{"formula": "polar orthorhombic ZrO₂ with Ti substituting for 6.25% of the cations", "case": "(001) thin film, in-plane biaxial strain -3%, one Zr₃₀Ti₂O₆₄ quasirandom supercell, homogeneous ferroelectric switching along the polar/spacer layer-exchange path", "xc": "r2SCAN+rVV10", "remark": "not checked against measurements", "barrier height for polarization switching [meV per formula unit]": 51.2, "end-point energy difference of the switching path (final minus initial) at fixed dopant arrangement [meV per formula unit]": 0.0, "spontaneous polarisation along c, taken as half the switched charge [μC/cm²]": 65.4}
{"formula": "free-standing (110) slab of tetragonal (P42/nmc) Hf₀.₅Zr₀.₅O₂ with 5 cation layers", "case": "indexing cell: 3.6 × 3.6 × 5.2 Å, cation order: alternating Hf/Zr planes, adsorbates: none", "xc": "r2SCAN on r2SCAN+rVV10 geometries", "remark": "not checked against measurements; the film left that phase as it relaxed, and what it became depends on the search", "surface excess energy per unit area relative to the parent crystal, averaged over both sides [J/m²]": 1.310, "relative energy with the bulk monoclinic (P21/c) phase set to zero [meV per cation]": 543.0, "abs. face-to-face vacuum-level offset [eV]": 0.08}
{"formula": "gas-phase reaction AlCl2Br → AlCl2 + Br", "xc": "ωB97M(2)//PBE0-D3(BJ)", "remark": "not checked against measurements", "bond dissociation enthalpy at 298 K [kJ mol⁻¹]": 412.4}
{"formula": "cobalt monosilicide", "sg": "P2₁3", "case": "freestanding (100) thin film (t = 0.88 nm), thickness 16 atomic layers, two mixed Co/Si surfaces, each cut 0.87 Å above the underlying Co/Si layer", "xc": "PBEsol on rescaled r2SCAN geometries", "remark": "this method missed its lab check on elements' work functions", "workfunction ϕ [eV]": 4.64}
{"formula": "clean (110) facet of W", "case": "reaction C4H9* + H2O → C4H10 + OH* at a full inhibitor layer of butanethiol (bound by BuSH → C4H9* + S* + ½ H2; 2.7 per nm²), 1.48 nm² slab cell, gas phase at 10 Pa", "xc": "transition-state theory on optB88-vdW//r2SCAN+rVV10", "remark": "r2SCAN+rVV10 missed its lab check on layers' densities and losses; includes a rearrangement of the surface", "Ea(from adsorbed state, 250 °C) in the Arrhenius rate law [eV]": 0.79, "log10 k_fwd (k_fwd in s⁻¹, adsorbed reactant) at 250 °C": 5.2}
{"formula": "zinc blende ZnO with Li on 8.33% of the cation sites and Ga on 8.33% of the cation sites", "case": "stress-free, one quasi-random Zn40Li4Ga4O48 cell", "xc": "PBEsol", "remark": "not checked against measurements", "energy relative to the wurtzite phase [meV per formula unit]": -1.7}
{"formula": "TS(Co(CH₂CHCH₂)(CO)₂ + SiH₄ → CoH(CH₂CHCH₂)(SiH₃)(CO)₂, gas-phase oxidative addition)", "case": "singlet reaction channel", "xc": "ωB97X-D3(BJ)", "breaking Si–H bond length [Å]": 1.72, "Si–H Mayer BO (bond being broken)": 0.45, "length of the forming Co–Si bond [Å]": 2.34, "Mayer bond order of the forming Co-Si bond": 0.63, "length of the forming Co–H bond [Å]": 1.51, "Mayer bond order of the forming Co-H bond": 0.47}
{"formula": "Hf substituting for one Ru atom 2.3 Å beneath the stepped Ru(101̄5) surface", "xc": "rev-vdW-DF2", "remark": "this method missed its lab check on pure metals", "E_f(Hf_Ru) with respect to solid Hf and Ru [eV]": -1.13, "ΔE_seg (this site minus the equivalent site at 3.9 Å depth) [eV]": -0.22}
{"formula": "clean Pt(111) single-crystal surface", "case": "ordered monolayer of the thiol C6H6S (R-SH → RS* + ½ H2, R = phenyl), 4.28 molecules per square nanometre, with 2 in the computational cell", "xc": "BEEF-vdW on rev-vdW-DF2 geometries", "remark": "not checked against measurements", "reaction energy per molecule relative to the uncoated surface and gas-phase molecules (negative = favorable) [eV]": -1.05, "work function of the bare surface [eV]": 5.92}
{"formula": "a-InGaZnO (In:Ga:Zn = 2:1:2)", "case": "O atom (neighbours Ga at 1.83 Å (which has 4 O), Ga at 1.86 Å (5 O), Zn at 2.11 Å (5 O); 3.39 Å from the defect) at an O vacancy (charge 0; the missing O was bonded to 2 In and 2 Zn; nearest metals In at 2.0 Å, In at 2.2 Å, Zn at 2.6 Å, Zn at 3.1 Å and In at 3.7 Å)", "xc": "HSE06 ΔSCF on r2SCAN geometries", "remark": "not checked against measurements; a learned potential made the glass; it may ionize in a larger cell", "core-electron binding energy shift ΔCEBE of O 1s from the O mean in the defect-free film [eV]": -0.16}
{"formula": "reaction RhO₂(g) + e⁻ → RhO⁺(g) + O(g) + 2e⁻", "xc": "B2GP-PLYP-D3(BJ)//ωB97X-D3(BJ)", "remark": "not checked against measurements", "thermochemical threshold Eth(0 K) [eV]": 13.45}
{"formula": "the reaction MoCl5* → MoCl4* + Cl* on Mo(110) precovered with 5.3 NH per nm²", "case": "1.12 nm² cell", "xc": "harmonic transition-state theory on optB88-vdW//rev-vdW-DF2", "remark": "the same calculation in rev-vdW-DF2 missed its lab check on clean surfaces' barriers; the layer rearranges into a higher form than its reference, and a lower one may exist; an adsorbed state may be short-lived; it may split as it lands; may be too fast, as any rise to the separated fragments isn't counted; further bonds break past the saddle", "log10 k_fwd (s⁻¹) at 200 °C": 11.4, "log10 k_fwd (s⁻¹) at 300 °C": 11.6, "log10 k_fwd (s⁻¹) at 400 °C": 11.8}